First-principles data

Compound & Space group & Case & Functional & Volume [Å³/atom] \\
\hline
GaAl2N3 & P3m1, no. 156 & +1.5% biaxial strain in the (10-10) plane & PET-OMat-S (machine-learned potential) & 11 \\
GeSi2O6 & C2, no. 5 & +1% uniaxial strain along [100] & PBE & 14 \\
Sn4SSe2Te & Pmmm, no. 47 & - & SevenNet-0 (machine-learned potential) & 28 \\
HfZrNbN3 & Imm2, no. 44 & -1% uniaxial strain along [100] & PBEsol & 11 \\